First-principles data

Formula & Symmetry & Case & Theory & Surface energy γ [J m-2] \\
\hline
SrMg$_9$Ag$_3$ intermetallic & C2/m, No. 12 & (011) facet & r²SCAN & 0.81 \\